When N2 Si2 Sn1 (Cmc2_1, orthorhombic) (temperature: 300) is calculated with r2SCAN, the largest principal value of the r2SCAN BTE lattice thermal conductivity tensor at 300 K is 62.73 W m⁻¹ K⁻¹, the isotopically pure average lattice thermal conductivity at 300 K (r2SCAN, BTE) is 52.15 W m⁻¹ K⁻¹, the four-phonon contribution to the total scattering rate of heat-carrying phonons at 300 K (BTE, r2SCAN) is 4.4 %, the phonon mean free path at 50% cumulative lattice thermal conductivity at 300 K (BTE, r2SCAN) is 262.3 nm, the κL along a at 300 K (BTE, r2SCAN) is 37.84 W m⁻¹ K⁻¹ and the κL along b at 300 K (r2SCAN, phonon BTE) is 44.60 W m⁻¹ K⁻¹.
When 312 MAX phase Ti3GeC2 is calculated with r2SCAN, the crystal density is 5.42 g/cm^3, the decomposition energy ΔEd (compound minus competing phases) is -9 meV per atom, the E_coh is 6.48 eV/atom and the N(EF) is 0.33 per eV per atom. In the lab, it shows a density of 5.55 g/cm³.
We ran r²SCAN+DMFT at 600 K with no U on the anions, paramagnetic, from the conductivity under 0.5 eV on N3 Si1 Ti4 (P6_3/mmc, hexagonal) and found that its DMFT plasma frequency from the optical conductivity below 0.5 eV is 4.83 eV.
When Ca1 In1 O4 Sc1 (Pnma, orthorhombic) is calculated with HSE06, the net magnetization is 0.00 Bohr magnetons per atom.
When Mg1 N14 Si10 (P2_1/m, monoclinic) is calculated with HSE06, the calculated energy band gap is 3.68 eV.
When the (10-14) O3 Y2 surface (R-3c, rhombohedral) is calculated with r2SCAN, the surface energy per unit area is 1.44 J/m². In the lab, O3 Y2 (cubic, Ia-3) shows a mean surface energy of 1.66 J/m² (surface enthalpy).
We ran r2SCAN on Hf2 O16 Ta2 Zn1 Zr3 (P1, triclinic) and found that its shear elastic modulus is 104 GPa and its modulus of elasticity is 268 GPa.
When S1 Se1 W1 (R3m, rhombohedral) (carriers: electrons) is calculated with a model fitted to full electron-phonon transport (PBEsol, on bands fitted to HSE06's, with spin-orbit coupling) (remark: not converged), the optimal orientation-averaged n-type S²σ from a model fitted to full e-ph matrix elements is 68 μW/(cm K²).
When Lu3 Se4 (R-3m, rhombohedral) is calculated with r²SCAN+rVV10, the V/N is 25.1 Å³ per atom.
When Nb1 O3 Rb1 (P4mm, tetragonal) is calculated with DD-RSH-CAM with spin-orbit coupling, the calculated energy band gap is 4.61 eV.
When N22 Nb3 Si8 Ti2 W5 (P-6m2, hexagonal) is calculated with r2SCAN, the net magnetization is 0.00 Bohr magnetons per atom.
We ran r2SCAN on monoclinic NdNbO4 and found that its shear elastic modulus is 49 GPa and its modulus of elasticity is 130 GPa.
We ran PBEsol on B1 C2 Lu2 (I4/mmm, tetragonal) and found that its V/N is 12.9 Å³ per atom.
When O7 Si2 Zn3 (C222_1, orthorhombic) (temperature: 300) is calculated with r2SCAN, the largest principal value of the r2SCAN BTE lattice thermal conductivity tensor at 300 K is 11.74 W m⁻¹ K⁻¹, the isotopically pure average lattice thermal conductivity at 300 K (r2SCAN, BTE) is 10.81 W m⁻¹ K⁻¹, the four-phonon contribution to the total scattering rate of heat-carrying phonons at 300 K (BTE, r2SCAN) is 8.5 %, the phonon mean free path at 50% cumulative lattice thermal conductivity at 300 K (BTE, r2SCAN) is 100.4 nm, the κL along a at 300 K (BTE, r2SCAN) is 11.15 W m⁻¹ K⁻¹ and the κL along b at 300 K (r2SCAN, phonon BTE) is 8.74 W m⁻¹ K⁻¹.
When Co2 Fe3 Rh3 (R-3m, rhombohedral) is calculated with r2SCAN, the net magnetization is 2.07 Bohr magnetons per atom.
We ran harmonic phonons (r²SCAN+U, with PBEsol+U's Born charges) on α-Fe2O3 and found that its lowest ω_opt(Γ) (r2SCAN+U, < 0 if imaginary) is 174 1/cm, its r²SCAN+U mean phonon frequency ⟨ω⟩ is 363 1/cm, its phonon zero-point energy EZP from r2SCAN with a Hubbard U correction is 67.6 meV per atom, its highest r2SCAN+U phonon frequency is 663 1/cm, its one-dimensional root-mean-square displacement of iron at 0 K from r2SCAN+U is 0.0384 angstrom and its r2SCAN+U mean force constant of Fe is 244 N/m.